Formula; Symmetry; System; Method; Volume [A^3/atom]
Ni2Co2ZrMg; Imm2, no. 44; 1 + 1 superlattice; PET-OMat-S (machine-learned potential); 13.4
HfZrIn6; P4/nmm; 2 + 2 superlattice; r2SCAN meta-GGA; 22.2
Fe2SiSe; Cmcm, no. 63; -; r2SCAN meta-GGA; 14.6
Ni2Co3Fe3; P2/c, no. 13; 2 + 2 superlattice; EAM (force field); 11.2